First-principles data

We ran r²SCAN on the (100) facet of Pb2O3 (P21/c) and found that its ionization energy is 5.66 eV. We ran r2SCAN+rVV10 on the (100) facet of Pb2CdTeO6 (C2/c) and found that its ionization energy is 5.56 eV. We ran r²SCAN on the (111) facet of Ag4SiO4 (P42/n) and found that its ionization energy is 6.10 eV. When the (001) facet of ZrOTe (P4/nmm) is calculated with r2SCAN+D4, the ionization energy is 5.45 eV.